Computed values

Crystal & System & Theory & Remark & BE(Mo 3d5/2) relative to the Fermi edge with single-line experimental calibration [eV] & Mo 3d5/2 CLS relative to the substrate component [eV] & Mo 3d5/2 XPS shift due to initial-state effects, measured from the substrate's own peak [eV] & Mo 3d5/2 XPS shift due to final-state effects, measured from the substrate's own peak [eV] \\
\hline
pristine molybdenum (110) substrate & surface Mo atom (bonded to 10 Mo, and to 2 C of the adsorbate; level with the adsorbate-free surface's top heavy atom) beside intact adsorbed W(CO)6, coverage 0.89 per nm² & r²SCAN ΔSCF on r²SCAN+rVV10 geometries & its lab check passed, but had no case like this; partly dissociated, with a bond stretched by over 18% & 227.59 & -0.31 & -0.24 & -0.07 \\